Formula; Space group; System; Theory; Remark; Result
AlGa4InP6; R3; (0001) plane strained biaxially by -2%; MACE-MPA-0 (machine-learned potential); -; "strain energy 9.478 meV per atom; half-trace of the in-plane stress tensor (compression negative) -3.554 GPa"
Ga3AlAs2Bi2; Pm; (001) plane strained biaxially by +2%; DFT-PBE; -; "distance from aluminum to the furthest atom in its first coordination sphere 2.788 angstrom; strain along the (001) plane normal -1.047 %"
Ag2NiSn; Fm-3m; at 3 GPa; r²SCAN+rVV10; -; "density of states within about 0.2 eV of the Fermi energy 0.455 states/eV per atom; average v_F 7.232 10⁵ m/s"
Ga5PAs4; R3m; -; DFT-PBEsol; -; formation enthalpy -0.3 eV per atom
Mn4SiGe3; R3; +3% biaxial strain in the (11-20) plane; DFT-PBE; -; mean atomic volume 14 Å^3/atom
Sn3In3ZrBa; P4mm; -; SevenNet-0 (machine-learned potential); doubtful: it relaxed to a cell whose proportions differ from the given one's by over 8%; formation enthalpy -0.3 eV per atom
fluorite hafnium oxide; -; -; SevenNet-l3i5 (machine-learned potential); -; total-energy difference E − E_P21/c 84.91 meV per atom
Ge7Si5; Cm; +4.5% [001]/[010] shear strain; DFT-PBEsol; -; "mean distance to the closest neighbouring atom 2.387 angstrom; minimum first-shell distance around Ge 2.386 angstrom; distance from germanium to the furthest atom in its first coordination sphere 2.466 angstrom"
Mo2S3Se; P21/m; (001) plane strained biaxially by -1.2%; GFN1-xTB (tight binding); doubtful: it relaxed to a cell whose proportions differ from the given one's by over 8%; mean atomic volume 18 Å^3/atom
YLa; P-6m2; (0001) plane strained biaxially by +2.4%; SCAN; -; "density of states within about 0.2 eV of the Fermi energy 1.880 states/eV per atom; average v_F 2.792 10⁵ m/s; half-trace of the in-plane stress tensor (compression negative) 1.304 GPa"
AuCoMg; Amm2; pressure: 10 GPa; DFT-PBEsol; -; "N(E_F) 0.776 states/eV per atom; spin polarization around the Fermi energy -54.04 %; maximum spin magnetic moment on a single atom 1.472 μB"
GeSi2O6; C2; -; GW (G₀W₀@PBE); -; calculated band gap 7.8 eV